{"compound": "trigonal Ta₉C₃H₈", "space_group": "P3m1, No. 156", "method": "r2SCAN", "total magnetic moment per atom [μB per atom]": 0.0}
{"compound": "TiVI6", "space_group": "P-31m", "method": "r²SCAN+rVV10", "total magnetic moment per atom [μB per atom]": 0.0}
{"compound": "orthorhombic O₇PbW₂", "space_group": "Fmm2, No. 42", "method": "r2SCAN", "total magnetic moment per atom [μB per atom]": 0.0}
{"compound": "tetragonal AuF₄Rb", "space_group": "I4/mcm, No. 140", "method": "r²SCAN+rVV10", "total magnetic moment per atom [μB per atom]": 0.0}